Compound & Symmetry & Theory & Net magnetic moment [μB/atom] \\
\hline
tetragonal Zn$_{3}$Sb$_{2}$ & P-4m2 & r2SCAN meta-GGA & 0.00 \\